Simulation summary

[r2SCAN molecular dynamics] Si [Fd-3m], recoiling Si atom, bonded to 4 Si, 144-atom cell at 0 K, kicked about 3° off [210], 38° from pointing at a bonded neighbour, on a line that passes 1.4 Å from the Si atom 3.6 Å ahead, one trajectory after a recoil of 17.2 eV (remark: from the last frame, without relaxing): number of Si lattice sites left unoccupied = 1, residual misplaced atom count (interstitial, shifted or anti-site) = 1, number of atoms relocated to another lattice site of their own species = 2, distance between the initial and final positions of the primary knock-on atom (PKA) = 4.4 Å
[r2SCAN on r2SCAN+rVV10 geometries] gaseous tert-butylamine (tBuNH2), C atom (bonded to 3 H and C; one of 3 alike), isolated molecule: ground-state QTAIM charge of C = 0.06 e, Bader atomic charge q(C) in the core-hole final state, hole charge counted = -1.08 e, range of initial-state C 1s core-level shifts among like atoms (max − min) = 0.07 eV
[PBEsol on r2SCAN+rVV10 geometries] a shorted capacitor of tetragonal (P4mm) BaTiO3 (001) between Pt(001) electrodes, 9 cation planes thick, ending in TiO2, fcc Pt strained to fit the film, abrupt single-domain model, polarity named as it started (remark: the same calculation in HSE06 missed its lab check; the film is so thin that its interfaces distort its middle; the film lost most of its polarization as it relaxed; carriers spilled into the film in r2SCAN+rVV10, so barriers and fields reflect a pinned band edge, not the interface): φBn at the interface where P points from the electrode into the film = -0.06 eV, electron barrier height for polarization directed toward the interface = -0.11 eV, hole injection barrier at the electrode from which the polarization points away = 1.83 eV, Φp (P pointing toward the interface) = 1.89 eV
[r²SCAN] Rh [Fm-3m], free-standing 0.76 nm thick (100) film, 4 atomic layers, with 6.9 N atoms/nm² adsorbed in an ordered layer on the top face, 300 K, current along [011] (remark: not checked against measurements; for the clean film: magnetic here, unlike the bulk, perhaps spuriously; for the clean film: functionals differ widely on its moments): ballistic conductance ratio G/G_clean (same crystallographic direction) = 0.725
[PBEsol on r2SCAN+rVV10 geometries] c-CeO2(111) (fluorite, Fm-3m, free-standing slab, 4 cation layers), bare (remark: not checked against measurements): E_surf (mean of both faces) = 0.83 J m⁻², energy relative to the bulk cubic (fluorite, Fm-3m) phase = 329.4 meV per cation, absolute vacuum-level difference between the two surfaces = 0.00 eV
[LAK on r2SCAN geometries] non-crystalline In–Ga–Zn oxide with [In]:[Ga]:[Zn] = 2:2:1, O atom (bonded to 1 In, 1 Ga and 2 Zn at 1.87 to 2.22 Å), defect-free, quenched sample 7 (remark: such values missed their lab check; a learned potential made the glass): ¹⁷O quadrupole coupling C_Q (eQV_zz/h) = 4.45 MHz
[HSE06 on r2SCAN+rVV10 geometries] perovskite BaTiO3:Ca (5 Ca_Ba per 8 f.u.), one quasi-random cell, stress-free, space group Pmm2 (remark: not checked against measurements): computed VBM–CBM gap = 3.54 eV
[HSE06-D3(BJ)//r2SCAN+rVV10] clean GaAs(001)-(2×4)β2, reaction 2 As (top layer) → As2(g) + a dimer vacancy (desorption of a group V dimer) at the two atoms of one dimer (bare As and bare As), the dimer is a top one, 2.55 nm² cell (remark: not checked against measurements; for the first to leave a perfect terrace; no saddle was found): Ea = 3.94 eV
[ωB97M-V//r2SCAN+rVV10] a-HfO2 slab with 6.7 surface OH per nm², reaction OH* + BuCCH → C6H9* + H2O (BuCCH = 1-hexyne), 1.19 nm² cell (remark: r2SCAN+rVV10 missed its lab check on barriers; one patch of a glass that a learned potential made): reaction barrier from the adsorbed state = 1.14 eV, ΔE‡ relative to the separated reactants = 0.10 eV
[r²SCAN] Al3Sc (scandium trialuminide) [Pm-3m, No. 221], sodium substitutional on scandium: Bader charge on Na = 0.76 e, local magnetic moment on Na = 0.0 μ_B, relaxation volume ΔV_rel = 4.2 Å³, shortest Na-Al interatomic distance = 2.90 Å
[HSE06-D3//r2SCAN+rVV10] atomic Cl adsorbed on bare Si0.5Ge0.5(100), with buckled dimers (p(2×2)), coverage 0.82 per nm² (remark: the same calculation in r2SCAN+rVV10 missed its lab check; one random arrangement of the alloy): adsorption energy (negative if bound) = -3.85 eV, E_ads (vs. ½ Cl2) = -2.54 eV
[r2SCAN with half a core hole] amorphous InGaZnO4 of low density (5.53 g/cm³), O atom (neighbours Ga at 1.85 Å (which has 4 O), Ga at 1.87 Å (4 O), Zn at 2.02 Å (4 O)), defect-free, quenched sample 2, 1 eV broadening, energy scale calibrated to ZnO's measured peak (remark: not checked against measurements; a learned potential made the glass): O K-edge XAS peak cross-section (1st of 3 peaks) = 1.29 Mb, cross section at the 2nd of 3 maxima in the O K-edge NEXAFS = 0.87 Mb, photoabsorption cross-section σ at the 3rd of 3 O K-edge peaks = 0.51 Mb
[rev-vdW-DF2 on r2SCAN+rVV10 geometries] a-SiBCN containing 8 at.% H (Si28B24N54C8H10 cell), reaction B-C + NH3 → B-NH2 + H-C of one molecule with one B-C bond, at one 1.57 Å bond picked as typical, with the attacked B bonded to 2 N and 1 C, and the leaving C to 2 B and 2 Si at angles of 108°, 113° and 114° to the bond (remark: not checked against measurements; the glass is a bond-switching model; this glass's gap and easiest reactions may be those of defects): pre-reactive complex energy relative to the separated reactants (free molecule and empty glass) = -0.24 eV
[r²SCAN] cubic perovskite AuCsCl3, r2SCAN structure (remark: without dispersion, so weakly bound layers or chains may lie too far apart): specific Sharvin conductance, (001) plane = 0.210 ×10¹⁵ S/m², specific Sharvin conductance, (110) plane = 0.248 ×10¹⁵ S/m², specific Sharvin conductance, (111) plane = 0.260 ×10¹⁵ S/m²
[HSE06-D3(BJ)//r2SCAN+rVV10] amorphous SiO2 with 4.1 OH per nm², reaction O-H* + RuO4 → O-RuO3(OH)* at a full inhibitor layer of butyl(dimethylamino)dimethylsilane (bound by SiMe2(nBu)(NMe2) + H* → SiC6H15* + C2H7N; 2.1 per nm²), less one molecule per cell,, 1.45 nm² cell (remark: not checked against measurements; its electronic state is in doubt; one patch of a glass that a learned potential made; the slab has a lower form): adsorbed-product state energy with respect to the isolated reactants = 0.96 eV
[HSE06] w-AlN:Er with Er at 25% of cation sites, stress-free, one quasi-random Al36Er12N48 cell (remark: the same calculation in r2SCAN+rVV10 missed its lab check): thickness-mode electromechanical coupling coefficient kt² = 11.9 %